1. B1 PbSe, selenium-site bismuth (Bi_Se), under the most favourable growth conditions for the dopant, Δμ_Bi = 0 eV and Δμ_Se = -1.33 eV relative to the elemental phases: r2SCAN+rVV10 with HSE06 band edges (remark: not checked against measurements) E_f(q = -1, E_F = E_VBM) 1.12 eV, formation energy (E_F = E_g/2) 0.76 eV